DFT results

Q: What does r²SCAN+U, with Eu³⁺ and U = 5 eV give for EuO₆SbSr₂ in R-3, no. 148 (U: 5, valence: 3)?
A: The r2SCAN+U energy of the highest occupied 4f state is -3.1 eV and the r2SCAN+U energy of the lowest unoccupied 4f state is 2.6 eV.

Task: estimate the r²SCAN+U, with Ce³⁺ and U = 5 eV result for CeNb3O9 in Pmmm (U: 5, valence: 3).
Answer: r2SCAN+U energy of the highest occupied 4f state -0.3 eV and r2SCAN+U energy of the lowest unoccupied 4f state 5.6 eV

Task: estimate the r²SCAN+U, with Eu³⁺ and U = 5 eV result for EuGeO₆Ta in P312, no. 149 (U: 5, valence: 3).
Answer: r2SCAN+U energy of the highest occupied 4f state -3.8 eV and r2SCAN+U energy of the lowest unoccupied 4f state 2.1 eV

Q: What does r²SCAN+U, with Yb³⁺ and U = 5 eV give for NaO₆Si₂Yb in C2/c, no. 15 (U: 5, valence: 3)?
A: The r2SCAN+U energy of the highest occupied 4f state is -2.3 eV and the r2SCAN+U energy of the lowest unoccupied 4f state is 3.6 eV.

Q: What does r²SCAN+U, with Sm³⁺ and U = 5 eV give for SmAgSb2 in P4/nmm (U: 5, valence: 3)?
A: The r2SCAN+U energy of the highest occupied 4f state is -5.5 eV and the r2SCAN+U energy of the lowest unoccupied 4f state is 0.2 eV.

Task: estimate the r²SCAN+U, with Gd³⁺ and U = 5 eV result for Gd3Co13Ni2 in P6/mmm (U: 5, valence: 3).
Answer: r2SCAN+U energy of the highest occupied 4f state -7.4 eV and r2SCAN+U energy of the lowest unoccupied 4f state 4.6 eV

Task: estimate the r²SCAN+U, with Eu²⁺ and U = 5 eV result for AsEuLi in Pnma, no. 62 (U: 5, valence: 2).
Answer: r2SCAN+U energy of the highest occupied 4f state -1.4 eV and r2SCAN+U energy of the lowest unoccupied 4f state 8.7 eV

Task: estimate the r²SCAN+U, with Eu³⁺ and U = 5 eV result for ClEuH₂O₂ in P2₁/m, no. 11 (U: 5, valence: 3).
Answer: r2SCAN+U energy of the highest occupied 4f state -3.9 eV and r2SCAN+U energy of the lowest unoccupied 4f state 1.9 eV